Computed values

r2SCAN run on W₂N₃ (space group No. 167) finished: cell volume per atom = 11 A^3/atom
r2SCAN run on Sn₈Pd₉CoHf₈ (space group No. 216) finished: cell volume per atom = 20 A^3/atom
r2SCAN+rVV10 run on NbPTe₃Se (space group No. 65) finished: cell volume per atom = 25 A^3/atom
r2SCAN run on Ti₂GaSiN₅ (space group No. 20) finished: cell volume per atom = 10 A^3/atom